Calculated properties

Formula	Case	Functional	Remark	Result
bare (110) face of tungsten	reaction [C5H7O2]* + Hf(NEtMe)4 → NEtMe* + [C5H7O2]Hf(NEtMe)3* (Hf(NEtMe)4 = tetrakis(ethylmethylamido)hafnium) at a full inhibitor layer of acetylacetone (enol) (bound by Hacac → C5H7O2* + ½ H2; 2.7 per nm²), surface cell area 1.48 nm², p = 10 Pa	transition-state theory on optB88-vdW//r²SCAN+rVV10	not checked against measurements; from a constrained structure, not a true saddle; the final products' energy is unknown; with estimated vibrations	log10 of the site-normalised net rate (s⁻¹) at 150 °C, parallel reactions not considered -54.3; log10 of the site-normalised net rate (s⁻¹) at 250 °C, parallel reactions not considered -45.3; log10 of the site-normalised net rate (s⁻¹) at 350 °C, parallel reactions not considered -39.2
wurtzite CoO(0001) with 5.7 bridging OH per nm² (a model of native cobalt oxide)	reaction OH* + aniline → NHPh* + H2O, surface cell area 1.40 nm², p = 10 Pa	transition-state theory on rev-vdW-DF2//r²SCAN+rVV10	this method missed its lab check on sticking probabilities; includes a rearrangement of the surface; this method nearly closes the oxide's gap	log10 of the site-normalised net rate (s⁻¹) at 150 °C, parallel reactions not considered 1.1; log10 of the site-normalised net rate (s⁻¹) at 250 °C, parallel reactions not considered 3.1; log10 of the site-normalised net rate (s⁻¹) at 350 °C, parallel reactions not considered 3.1; log10 of the site-normalised net rate (s⁻¹) at 450 °C, parallel reactions not considered 3.0
disordered RuO2 layer on Ru(0001), with 3.8 OH per nm² (a model of ruthenium's native oxide)	reaction Ru(tmm)(CO)3 → Ru(tmm)(CO)2* + CO (Ru(tmm)(CO)3 = tricarbonyl(trimethylenemethane)ruthenium) at a full inhibitor layer of bis(dimethylamino)dimethylsilane (bound by SiMe2(NMe2)2 + H* → SiC4H12N* + C2H7N; 1.9 per nm²), less one molecule per cell,, 1.57 nm² cell, gas at 10 Pa	transition-state theory on optB88-vdW//r²SCAN+rVV10	not checked against measurements; an unconfirmed saddle; its electronic state is in doubt; one patch of a glass that a learned potential made; with estimated vibrations	log10 of the site-normalised net rate (s⁻¹) at 150 °C, parallel reactions not considered -8.0; log10 of the site-normalised net rate (s⁻¹) at 250 °C, parallel reactions not considered -6.7; log10 of the site-normalised net rate (s⁻¹) at 350 °C, parallel reactions not considered -5.8
a-Si3N4 slab terminated by NH2 (4.3 nm⁻²) and NH (4.3 nm⁻²)	reaction [C5H7O2]* + Ru(EtCp)(NC4H4) → EtCp* + [C5H7O2]Ru(NC4H4) (Ru(EtCp)(NC4H4) = (ethylcyclopentadienyl)(pyrrolyl)ruthenium) at a full inhibitor layer of acetylacetone (enol) (bound by Hacac + NH2* → C5H7O2* + NH3; 3.4 per nm²), less one molecule per cell,, surface cell area 1.16 nm², p = 10 Pa	transition-state theory on ωB97M-V//r²SCAN+rVV10	not checked against measurements; from a constrained structure, not a true saddle; its edge-sharing tetrahedra may be unusually reactive; one patch of a glass that a learned potential made; the final products' energy is unknown; the slab has a lower form; with estimated vibrations	log10 of the site-normalised net rate (s⁻¹) at 150 °C, parallel reactions not considered -69.9; log10 of the site-normalised net rate (s⁻¹) at 250 °C, parallel reactions not considered -56.9; log10 of the site-normalised net rate (s⁻¹) at 350 °C, parallel reactions not considered -48.0